Ag16Hg8S24Se8Sn7V (Cm, monoclinic) / r²SCAN+rVV10 / density 5.89 g/cm³ / energy above competing phases 42 meV/atom / cohesive energy 3.13 eV/atom